Simulation summary

Crystal  Space group  System  Method  Result
Ca3Al2O6  I4/mmm  -  GW (G0W0 from r²SCAN)  theoretical Eg 5.27 eV
Ag2In2Te3S  C2  -  HSE06  theoretical Eg 1.06 eV
CdAs2  I4122  temperature: 300  r²SCAN+rVV10  lattice contribution to the thermal conductivity at 300 K, maximized over direction (Boltzmann equation, r2SCAN functional) 5.51 W m-1 K-1; r2SCAN-BTE orientationally averaged lattice thermal conductivity at 300 K in the isotopically pure limit 3.68 W m-1 K-1; 4ph scattering rate Γ_4ph normalised by the total rate for heat-carrying modes at 300 K (BTE with r2SCAN force constants) 11.0 %; phonon mean-free-path at a normalised accumulated thermal conductivity of 0.5 at 300 K (Peierls–Boltzmann equation, r²SCAN) 63.8 nm; a-axis lattice thermal conductivity at 300 K (r2SCAN, phonon BTE) 2.72 W m-1 K-1; κL along b at 300 K (r2SCAN, phonon BTE) 2.72 W m-1 K-1
Ag2CdSiO4  I-4, No. 82  -  HSE06  theoretical Eg^dir 2.22 eV
(100)-oriented weberite-type Ag2Te2O7 surface  -  -  r2SCAN  surface energy per unit area 0.79 J/m^2
Sr16Cu7TiO28  P1  -  r²SCAN+U  volume 14.0 Å^3/atom
Pb8RhSn7Te16 (lead rhodium tin telluride)  P1, No. 1  -  r²SCAN+rVV10  maximum local magnetic moment 0.56 μB; saturation magnetic polarisation Js 0.00 T; magnitude of the spin polarisation P at the Fermi energy 0.00 %; energy by which FM order is favored over the best competing order -10 meV per magnetic atom
Tm-Fe-Sn compound TmFe6Sn6  P6/mmm, No. 191  -  r2SCAN  formation energy from the elements -0.07 eV per atom